Computed values

Compound	Case	Functional	Remark	Result
CH3I on hydroxylated α-cristobalite SiO2(101) with 4.9 Q3 silanols per nm²	coverage 0.61 per nm², intact	HSE06-D3//r2SCAN+rVV10	the same calculation in r2SCAN+rVV10 missed its lab check	adsorption energy (negative if bound) -0.52 eV
MeSO3H adsorbed on Si(100)-(2×1), with one Cl on each dimer atom	coverage 0.85 per nm², intact	RPBE-D3//r2SCAN+rVV10	not checked against measurements	adsorption energy (negative if bound) -0.28 eV
WCl6 adsorbed on hydroxylated α-Al2O3(0001) with 15.3 × 10¹⁴ bridging OH per cm²	coverage 0.73 per nm², intact	r2SCAN+rVV10	not checked against measurements; the gap nearly closes, so it's sensitive to the cell and method	adsorption energy (negative if bound) -0.56 eV
SiMe2(NMe2)2 adsorbed on hydroxylated monoclinic HfO2(-111), with 2.3 terminal OH, 2.3 bridging OH and 2.3 H2O per nm²	coverage 0.76 per nm², intact	ωB97M-V//r2SCAN+rVV10	not checked against measurements	adsorption energy (negative if bound) -0.91 eV
CH2CHCHCO adsorbed on Ru(0001)	-	r2SCAN+rVV10//rev-vdW-DF2	the same calculation in rev-vdW-DF2 missed its lab check	adsorption energy E_ads (negative = bound) -3.75 eV; formation energy relative to CH4(g), H2O(g) and H2(g) 3.43 eV